First-principles data

Rb$_5$Te$_2$Br$_2$ (Cmce, orthorhombic) | r²SCAN+rVV10 | computed bandgap energy 0.74 eV
Sc$_2$O$_2$(SeO$_3$) (P2$_1$/c, monoclinic) | HSE06 | computed bandgap energy 5.82 eV
Li$_2$LaNpF$_8$ (I$\bar{4}$, tetragonal) | HSE06 | computed bandgap energy 4.08 eV
ScTe (P$\bar{6}$m2, hexagonal) | HSE06 | computed bandgap energy 0.00 eV
Be$_2$(BO$_3$)Br (R$\bar{3}$c, rhombohedral) | HSE06 | computed bandgap energy 6.28 eV
NpSe2I2 (C2/m) | HSE06 | computed bandgap energy 1.62 eV
MgFeSnO$_4$ (Imma, orthorhombic) | HSE06 | computed bandgap energy 1.51 eV
K2FeS2F (P-3m1) | HSE06 | computed bandgap energy 1.97 eV
Ti$_3$TaIn$_2$ (P$\bar{3}$m1, trigonal) | r²SCAN | computed bandgap energy 0.00 eV
YAuSnTe$_3$ (Cmcm, orthorhombic) | HSE06 | computed bandgap energy 0.27 eV
KCr$_3$F$_9$ (Amm2, orthorhombic) | r²SCAN+U | computed bandgap energy 0.00 eV
Na₂Mn₂USe₆ (C2/m, #12) | HSE06 | computed bandgap energy 0.00 eV
C$_8$H$_{32}$Mg$_2$N$_2$O$_{24}$ (P$\bar{1}$, triclinic) | HSE06 | computed bandgap energy 4.31 eV
Li₄RhTiO₆ (C2, #5) | HSE06 | computed bandgap energy 1.67 eV
Ca$_2$CrO$_3$(PO$_4$) (Cm, monoclinic) | HSE06 | computed bandgap energy 2.34 eV
C$_{12}$H$_{16}$N$_2$O$_4$S$_2$ (P2$_1$, monoclinic) | HSE06 | computed bandgap energy 3.61 eV
KY$_2$CuBr$_8$ (P$\bar{1}$, triclinic) | HSE06 | computed bandgap energy 3.43 eV
NaTl2YF6 (C2/m) | HSE06 | computed bandgap energy 5.46 eV
TlSr2CoO5 (Cmc21) | HSE06 | computed bandgap energy 2.60 eV
Ba$_2$Pd$_4$Bi$_3$As (P$\bar{4}$m2, tetragonal) | HSE06 | computed bandgap energy 0.00 eV
Sr$_3$AlP$_3$ (Pnma, orthorhombic) | r²SCAN+rVV10 | computed bandgap energy 1.03 eV
V$_2$SiO$_4$ (Fd$\bar{3}$m, cubic) | GW (G₀W₀@r²SCAN) | computed bandgap energy 2.38 eV
MnSc$_2$VO$_6$ (P1, triclinic) | HSE06 | computed bandgap energy 2.45 eV
PtSe$_2$ (Cmcm, orthorhombic) | HSE06 | computed bandgap energy 0.00 eV; vs measured: PtSe2 (1T, P-3m1): band gap = 0.62 eV (film, bilayer, scanning tunneling spectroscopy)